Computed values

clean W(110), reaction HfCl4 → HfCl3* + Cl* at a full inhibitor layer of acetic acid (bound by AcOH → C2H3O2* + ½ H2; 7.4 per nm²), less one molecule per cell,, A = 1.48 nm² per cell
functional: r²SCAN+rVV10
remark: the inhibitors move aside, over an unknown barrier
Bader charge of the reacting W atom at the transition state: 0.46 e
Bader charge of the reacting Hf atom at the transition state: 2.52 e
Bader charge of the reacting Cl atom at the transition state: -0.61 e